ωB97X-D3(BJ) run on the transition state of the gas-phase protolysis Pt(MeCp)(CH3)3 + HBr → Pt(MeCp)(CH3)2Br + CH4, singlet path, step 2 of 2 finished: d(Pt–C) for the bond broken by the reaction = 2.60 Å, Pt-C Mayer bond order (bond broken by the reaction) = 0.32, d(H–Br) for the bond broken by the reaction = 2.50 Å, H-Br Mayer bond order (bond broken by the reaction) = 0.10, distance between the Pt and Br atoms that become bonded in the reaction = 3.40 Å, Pt-Br Mayer bond order (bond formed by the reaction) = 0.26
ωB97X-D3(BJ) run on reactant complex of the gas-phase protolysis Pt(CH3)CpCl2 + HCl → PtCpCl3 + CH4, spin multiplicity 1 finished: d(Pt–C) for the bond broken by the reaction = 2.06 Å, Pt-C Mayer bond order (bond broken by the reaction) = 0.91, d(H–Cl) for the bond broken by the reaction = 1.31 Å, H-Cl Mayer bond order (bond broken by the reaction) = 0.89, distance between the Pt and Cl atoms that become bonded in the reaction = 4.08 Å, Pt-Cl Mayer bond order (bond formed by the reaction) = 0.04
ωB97X-D3(BJ) run on the transition state of the gas-phase protolysis Pt(CH3O)(CH3)(CO)2 + CH3OH → Pt(CH3O)2(CO)2 + CH4, singlet path finished: d(Pt–C) of the breaking bond = 2.43 Å, order of the breaking platinum-carbon bond from Mayer analysis = 0.40, d(H–O) of the breaking bond = 1.26 Å, order of the breaking hydrogen-oxygen bond from Mayer analysis = 0.38, r_Pt–O (forming bond) = 2.25 Å, Mayer bond order between the bond-forming Pt and O atoms = 0.29